r2SCAN run on Ni6Ga8Al (R-3), (0001) surface, 9.7 Å film (remark: doubtful) finished: DOS near EF (about ±0.2 eV) = 0.351 states/eV per atom